DD-RSH-CAM run on 3R-MoS2, interstitial chromium atom (remark: a lower state may be missing; a less sure level; may be too deep; less sure for a partly filled d or f shell; this method missed its lab check) finished: (+1/0) level relative to the valence band maximum = 1.25 eV, (+1/0) level's depth below the conduction band minimum = 0.13 eV
HSE06 hybrid DFT run on diamond cubic Si in Fd-3m, interstitial Au (remark: a lower state may be missing; spin-orbit coupling matters here, and is left out; a less sure level; may be too deep; less sure for a partly filled d or f shell; this method missed its lab check) finished: (+1/0) level relative to the valence band maximum = 1.02 eV, (+1/0) level's depth below the conduction band minimum = 0.12 eV
r2SCAN meta-GGA run on N on O's site in amorphous InGaZnO4 (cooled at 3 K/ps), at an O site originally bonded to Ga at 1.84 Å, In at 2.06 Å, In at 2.12 Å (remark: a learned potential made the glass; not checked against measurements, and a related check on crystals missed; one site in one model) finished: (+1/-1) level relative to the valence band maximum = 0.80 eV
DD-r2SCAN run on beta-Si3N4, cadmium at the silicon position, energetically preferred configuration in each charge state (remark: not checked against measurements) finished: (-1/-2) level relative to the valence band maximum = 2.06 eV, dε(-1/-2)/dP, referenced to the VBM = 2 meV/GPa, pressure coefficient of the (-1/-2) transition level relative to the conduction band, as depth below the CBM = 12 meV/GPa
G0W0@r2SCAN + r2SCAN+rVV10 relaxation energies run on 2H-WS2 in P63/mmc, Cl on S's site (remark: a charge may not be stable; not converged with the cell's size; not checked against measurements) finished: (0/-1) level relative to the valence band maximum = 1.58 eV
HSE06 hybrid DFT run on 4H-SiC, vacancy-vacancy pair (V_C–V_C), C_k–C_k site pair, M(q = +1) = 1 μ_B, M(q = 0) = 0 μ_B finished: (+1/0) level relative to the valence band maximum = 1.68 eV, (+1/0) level's depth below the conduction band minimum = 1.46 eV
r2SCAN with HSE06 band edges run on ferroelectric LiNbO3 in R3c, Cr on Li's site (remark: less sure for a partly filled d or f shell; an unsure finite-size correction; a charge may not be stable; the host's gap is unsure; this method missed its lab check) finished: (+5/+4) level relative to the valence band maximum = 1.27 eV, (+5/+4) level's depth below the conduction band minimum = 3.76 eV
HSE06 hybrid DFT run on HfZrO4 in Pc, C on O's site next to a vacancy of O, an ordered alloy, in its lowest form at each charge (remark: its two charges lie on unlike sites or axes; not checked against measurements) finished: (+2/0) level relative to the valence band maximum = 2.96 eV, dε(+2/0)/dP, referenced to the VBM = 1 meV/GPa, pressure coefficient of the (+2/0) transition level relative to the conduction band, as depth below the CBM = 10 meV/GPa
dielectric-dependent range-separated hybrid r2SCAN run on a vacancy of W in free-standing monolayer WSe2 (2H) under 2% biaxial tension (remark: such values missed their lab check) finished: (-1/-2) level relative to the valence band maximum = 2.17 eV, (-1/-2) level's depth below the conduction band minimum = 0.12 eV, (-1/-2) transition level referenced to vacuum = -3.68 eV
r2SCAN with HSE06 band edges run on monoclinic HfO2 in P21/c, Cu on Hf's site (remark: less sure for a partly filled d or f shell; a charge may not be stable; the carriers may be the host's own; the host's gap may be too narrow; this method missed its lab check) finished: (+3/+2) level relative to the valence band maximum = 0.08 eV, (+3/+2) level's depth below the conduction band minimum = 5.60 eV
HSE06 hybrid DFT run on corundum (Al2O3), aluminum self-interstitial, energetically preferred configuration in each charge state (remark: not checked against measurements) finished: (+3/+1) level relative to the valence band maximum = 6.55 eV, dε(+3/+1)/dP, referenced to the VBM = 26 meV/GPa, pressure coefficient of the (+3/+1) transition level relative to the conduction band, as depth below the CBM = 25 meV/GPa
dielectric-dependent range-separated hybrid r2SCAN run on Mn on Mo's site beside a vacancy of Se in free-standing monolayer 2H-MoSe2 (remark: the defect holds the carrier little better than the perfect sheet does; such values missed their lab check) finished: (-1/-2) level relative to the valence band maximum = 2.51 eV, (-1/-2) level's depth below the conduction band minimum = -0.07 eV, (-1/-2) transition level referenced to vacuum = -3.48 eV
HSE06 + a hydrogenic model with r2SCAN's band mass run on zinc-blende GaAs, carbon at the arsenic position (remark: spin-orbit coupling matters here, and is left out; not checked against measurements) finished: (0/-1) level relative to the valence band maximum = 0.03 eV, (0/-1) level's depth below the conduction band minimum = 1.33 eV; vs observed: GaAs (F-43m): defect level above the valence band = 26.7 meV (for C, acceptor, As site); GaAs (zincblende, F-43m): defect level above the valence band = 0.026 eV (for C, acceptor)
r2SCAN meta-GGA run on HfSiO4 in I41/amd, F on O's site next to interstitial H, in its lowest form at each charge (remark: the pair may not be bound; not checked against measurements) finished: (+2/0) level relative to the valence band maximum = 3.05 eV, dε(+2/0)/dP, referenced to the VBM = -4 meV/GPa, pressure coefficient of the (+2/0) transition level relative to the conduction band, as depth below the CBM = 28 meV/GPa
r2SCAN+rVV10 on r2SCAN geometries run on magnesium interstitial in amorphous SiBCN with 8% hydrogen, averaged over cells with only the lowest-energy site of each counted (remark: not checked against measurements; the glass is a bond-switching model; the guest binds to a flaw of the glass in some cells; a charge between them is left out, as it didn't stay on the guest) finished: (+2/0) level relative to the valence band maximum = 0.08 eV
DD-r2SCAN run on wurtzite GaN in P63mc, vacancy-calcium pair (V_N–Ca_Ga), total magnetic moment 1 μB for q = +1 and 0 μB for q = 0 finished: (+1/0) level relative to the valence band maximum = 1.21 eV, (+1/0) level's depth below the conduction band minimum = 2.48 eV
HSE06 hybrid DFT run on Si2N2O in Cmc21, vacancy-oxygen pair (V_N–O_N), energetically preferred configuration in each charge state (remark: not checked against measurements) finished: (0/-1) level relative to the valence band maximum = 5.23 eV, dε(0/-1)/dP, referenced to the VBM = 40 meV/GPa, pressure coefficient of the (0/-1) transition level relative to the conduction band, as depth below the CBM = 18 meV/GPa
HSEsol run on β-Ga2O3 in C2/m, sodium at the gallium position, energetically preferred configuration in each charge state (remark: not checked against measurements) finished: (-1/-2) level relative to the valence band maximum = 1.35 eV, dε(-1/-2)/dP, referenced to the VBM = 3 meV/GPa, pressure coefficient of the (-1/-2) transition level relative to the conduction band, as depth below the CBM = 42 meV/GPa
r2SCAN+rVV10 + spin-orbit coupling run on single aluminum atom adsorbed on a suspended InSe monolayer (remark: such values missed their lab check) finished: (+2/+1) level relative to the valence band maximum = -0.32 eV, (+2/+1) level's depth below the conduction band minimum = 2.37 eV, (+2/+1) transition level referenced to vacuum = -6.56 eV